crystal; space group; system; functional; remark; result
triclinic Bi2 Mn1 S4; P-1, No. 2; Sb incorporated on the Mn sublattice (Sb_Mn) (site 2 of 2), 1 of 4 replaced; DFT (PBEsol); "not the ground state; doubtful: it relaxed to a cell whose proportions differ from the given one's by over 8%"; "M_tot per cell 14.61 Bohr magnetons; highest spin moment of any atom 4.171 Bohr magnetons"
WIrCo2; Ama2; -; r²SCAN+rVV10; -; "M_tot per cell 13.78 Bohr magnetons; highest spin moment of any atom 1.138 Bohr magnetons"
trigonal Ga1 N2 Y1; P3m1, No. 156; Sr incorporated on the Y sublattice (Sr_Y), 1 of 9 replaced; DFT (PBEsol); -; "M_tot per cell 0.998 Bohr magnetons; highest spin moment of any atom 0.347 Bohr magnetons"
hexagonal Ni3 Pt2 Y1; P6/mmm, No. 191; neutral Y on the Pt site (Y_Pt), 36-atom simulation cell; DFT (r2SCAN); doubtful; M_tot per cell 9.148 Bohr magnetons
orthorhombic O4 Sn1 Sr2; Cmce, No. 64; Nb incorporated on the Sn sublattice (Nb_Sn), 1 of 4 replaced; r²SCAN+D3(BJ)-ATM; -; "M_tot per cell 1 Bohr magnetons; highest spin moment of any atom 0.535 Bohr magnetons"
Br1 Cl1 Zr1; -; neutral Zr vacancy (V_Zr) in a sheet, 36-atom simulation cell; DFT (PBEsol); -; "M_tot per cell 2 Bohr magnetons; highest spin moment of any atom 0.280 Bohr magnetons"
monoclinic O3 Pd1 Te1; P21/m, No. 11; N incorporated on the O sublattice (N_O) (3-fold site), 1 of 18 replaced; TASK; -; "M_tot per cell 0.996 Bohr magnetons; highest spin moment of any atom 0.414 Bohr magnetons"
rhombohedral Au1 Cl1 O1; R-3, No. 148; P incorporated on the O sublattice (P_O), 1 of 12 replaced; N12; -; "M_tot per cell 1 Bohr magnetons; highest spin moment of any atom 0.239 Bohr magnetons"